Simulation summary

monoclinic Ba3Zn2Pb4 in C2/m / DFT (PBEsol) / mean bond length at the Pb site for 3-fold coordination 2.885 Å